Calculated properties

1. gaseous SnMe2(OMe)2, name: dimethoxodimethyltin: PBE0-D3(BJ)//ωB97X-D3(BJ) (remark: not checked against measurements) ionisation energy (vertical) 9.10 eV, adiabatic ionization energy 8.54 eV, adiabatic electron affinity (AEA) 0.21 eV, VDE (anion) 1.88 eV